Compound & Symmetry & Theory & E$_f$ [eV/atom] & measured \\
\hline
HfW$_3$O$_8$ & P3m1 & DFT (r2SCAN) & -2.50 & - \\
delafossite CuBO$_2$ & - & r2SCAN+U & -1.21 & - \\
ZnMoO4 & I-4 & DFT (r2SCAN) & -1.94 & ZnMoO4 (P-1): formation enthalpy = -1139.7 kJ/mol \\
Pr3YN4 & I-43m & DFT (r2SCAN) & -1.60 & - \\
beryllium orthovanadate & R3 & DFT (r2SCAN) & -2.67 & - \\
niobium dioxide & I4$_1$/amd & r2SCAN+rVV10 & -2.78 & NbO2 (α, I41/a): formation enthalpy = -795.3 kJ/mol (298 K) \\
Sc$_3$Al$_3$C$_2$O$_5$ & P6$_3$/mmc & r2SCAN+rVV10 & -2.59 & - \\
ZnIn$_6$SbO$_{12}$ & R$\bar{3}$ & DFT (r2SCAN) & -1.69 & - \\
Ni$_2$Be & I4/mcm & DFT (r2SCAN) & -0.22 & - \\
MgMoN$_2$ & P6$_3$/mmc & DFT (r2SCAN) & -1.07 & - \\
Cu$_2$HgSiTe$_4$ & I$\bar{4}$2m & HSE06+D3 & -0.16 & - \\
Ag$_5$(PO$_4$)Se & P4/nmm & r2SCAN+rVV10 & -0.98 & - \\
aluminum antimonate & P$\bar{4}$2$_1$m & DFT (r2SCAN) & -2.29 & - \\
Cu$_2$MgO$_4$ & Pbcm & DFT (r2SCAN) & -1.28 & - \\
CdSb$_2$Se$_2$S$_2$ & R$\bar{3}$m & r2SCAN+rVV10 & -0.41 & - \\
HfTi$_2$AlB$_8$ & P6/mmm & DFT (r2SCAN) & -0.79 & - \\
K3BaMn6Ga2As8 & P-3m1 & DFT (r2SCAN) & -0.66 & - \\
Be$_5$Te$_4$Se & R3m & r2SCAN+rVV10 & -0.53 & - \\
Si$_2$TeS$_3$ & P2$_1$/c & r2SCAN+rVV10 & -0.54 & - \\
Ag$_4$AsSe$_4$Cl & P4/n & DFT (r2SCAN) & -0.21 & - \\
MgNi$_3$O$_7$ & R$\bar{3}$c & DFT (r2SCAN) & -1.25 & - \\
zinc titanium nitride & I$\bar{4}$2d & DFT (r2SCAN) & -1.05 & - \\
Sc$_3$NbB$_6$ & Amm2 & DFT (r2SCAN) & -0.79 & - \\
Be$_4$Sb$_2$SiTe$_3$ & I$\bar{4}$m2 & DFT (r2SCAN) & -0.26 & - \\